Simulation summary

Formula  Space group  System  Theory  Remark  Result
ZrGe8Si3Se24  P1  (201) surface  r²SCAN+rVV10  -  surface energy per unit area 0.53 J/m^2
TcIr3  Pm-3m  -  r2SCAN meta-GGA  -  ρ_calc 19.80 g/cm^3; signed distance to the hull of all other phases (positive above) 53 meV per atom; E_coh 7.05 eV per atom; D(EF) 1.00 per eV per atom
Nb2VO3 (niobium vanadium oxide)  P4/mmm  -  GGA-PBEsol  -  shear modulus G 153 GPa; elastic modulus (E) 384 GPa
CuHg3Be3AlTe8  P-4  -  r²SCAN+rVV10  -  ρ_calc 6.55 g/cm^3; signed distance to the hull of all other phases (positive above) 12 meV per atom; E_coh 2.93 eV per atom
Hg2Sc6N3S2  P-3m1  -  r2SCAN meta-GGA  -  B0 122 GPa
LiNiAl2 intermetallic  P4/mmm  (103)-oriented surface, without spin polarization  r2SCAN meta-GGA  -  work function 3.95 eV
Sr3LaSbTe2Se  R3m  neutral Se vacancy, Se-rich  r²SCAN+rVV10  -  formation energy E_f 5.20 eV
BaNd2Ir2H12Te  C2/m  calcium dopant on a neodymium site  a hydrogen-like model (on r²SCAN's band mass)  a hydrogen-like estimate; 4f levels left out  depth of the impurity acceptor level above the top of the valence band 0.01 eV; ionization energy of the deepest defect level, measured from the nearer band edge 0.01 eV